## diamond cubic Si, vanadium interstitial defect, charge +1, spin 2, about D2d symmetry, nucleus: Si with 4 Si at 2.35 to 2.41 Å and 1 V at 2.74 Å, 2.74 Å from the atom with the most spin, mean of 4 alike
DD-PBE0 on HSE06 geometries results
remark: the ground state is unsure; the isotropic part lacks core polarization
Fermi-contact hyperfine coupling a for silicon-29: 4.21 MHz
anisotropic part b of the silicon-29 hyperfine interaction (where A∥ = a + 2b): -2.29 MHz

## 4H-SiC, boron-boron pair (B_C–B_C), 4H polytype, charge -1, spin 1/2, on the quasi-cubic site of C and the quasi-cubic site of C, about Cs symmetry, nucleus: Si with 4 C at 1.88 to 1.89 Å, 4.78 Å from the atom with the most spin, mean of 2 alike
DD-PBE0 on HSE06 geometries results
remark: the isotropic part lacks core polarization
Fermi-contact hyperfine coupling a for silicon-29: -5.48 MHz
anisotropic part b of the silicon-29 hyperfine interaction (where A∥ = a + 2b): -1.59 MHz